Simulation summary

rosiaite-type lead metaantimonate, partner: Ag(001), face: (1 1 0) by r2SCAN+rVV10 => work of adhesion to Ag(001) (r2SCAN+rVV10) 1.11 J m⁻², wetting ratio with the silver (001) surface calculated using r2SCAN with the rVV10 van der Waals correction 0.43, γ_int with Ag(001) (r²SCAN+rVV10) 1.46 J m⁻²
monoclinic indium germanate, partner: Ag(001) by r2SCAN+rVV10 => work of adhesion to Ag(001) (r2SCAN+rVV10) 1.04 J m⁻², wetting ratio with the silver (001) surface calculated using r2SCAN with the rVV10 van der Waals correction 0.41, γ_int with Ag(001) (r²SCAN+rVV10) 1.37 J m⁻²
rutile germanium dioxide [P4₂/mnm], partner: Ag(001) by r2SCAN+rVV10 => work of adhesion to Ag(001) (r2SCAN+rVV10) 0.73 J m⁻², wetting ratio with the silver (001) surface calculated using r2SCAN with the rVV10 van der Waals correction 0.29, γ_int with Ag(001) (r²SCAN+rVV10) 2.01 J m⁻²
Cu2Mg7S8 [P-3m1], partner: Ag(001) by r2SCAN+rVV10 => work of adhesion to Ag(001) (r2SCAN+rVV10) 1.52 J m⁻²
ZnGaAlTiN4 [Pc], partner: Ag(001) by r2SCAN+rVV10 => work of adhesion to Ag(001) (r2SCAN+rVV10) 1.12 J m⁻², wetting ratio with the silver (001) surface calculated using r2SCAN with the rVV10 van der Waals correction 0.44